Simulation summary

| Crystal | Space group | System | Method | Remark | Isotropic ⁶⁹Ga hyperfine coupling a [MHz] | Axial ⁶⁹Ga hyperfine coupling b (A∥ = a + 2b) [MHz] |
|---|---|---|---|---|---|---|
| wurtzite GaN | P6₃mc | Hg incorporated on the Ga sublattice, charge 0, spin 1/2, about Cs symmetry, nucleus: Ga with 4 N at 1.94 to 1.95 Å, 3.51 Å from the atom with the most spin | r2SCAN on HSE06 geometries | the isotropic part lacks core polarization; in a test radical the isotropic part was over 25% off the all-electron value | -15.1 | 0.44 |
| beta-Ga2O3 | C2/m | Mo on Ga's site, charge 0, spin 3/2, on the Ga site with 6 O at a mean 2.00 Å, about Cs symmetry, nucleus: Ga with 4 O at 1.82 to 1.86 Å, 3.37 Å from the atom with the most spin, mean of 2 alike | HSE | the isotropic part lacks core polarization | 21.0 | 0.90 |